| formula | symmetry | functional | formation energy [eV/atom] |
|---|---|---|---|
| SrPtAgGe2 | I-4m2, No. 119 | DFT (PBEsol) | -0.55 |